Simulation summary

## Mg5Sn3(CN2)2N6 (R-3m, No. 166)
r2SCAN meta-GGA results
modulus of elasticity in shear: 51 GPa
modulus of elasticity: 137 GPa